ZrNiAs in P-6m2 was studied in OFR2, where its mass density equals 7.88 g cm⁻³ and its D(EF) equals 0.67 per eV per atom.
Within HSE06, Mg3Al2As4 in P-3m1 is found to have a calculated band gap of 0.32 eV.
a (1 1 2)-oriented Mn2Al2Ge surface in No. 129 was studied in r2SCAN, where its surface energy equals 1.34 J/m^2.
Cs2PtTe2S in No. 2 was studied in r²SCAN's harmonic phonons, where its band-gap ZPR (fixed lattice, r2SCAN phonons) equals -102 meV and its band gap renormalization at 300 K (fixed lattice, r2SCAN phonons) equals -279 meV.